First-principles data

Crystal & Space group & Case & Method & E_surf [J/m2] \\
\hline
Zr6CN & P-31c, No. 163 & (10-11) facet & DFT-r2SCAN & 2.0 \\
MnGa15As15Se & R3m & (11-20) surface & DFT-r2SCAN & 0.7 \\
Y4O3I4 & Pmm2, No. 25 & (010) facet & r2SCAN+rVV10 & 0.9 \\
WNiP8 & P-31c, No. 163 & (10-12) facet, ISPIN = 1 & DFT-r2SCAN & 1.1 \\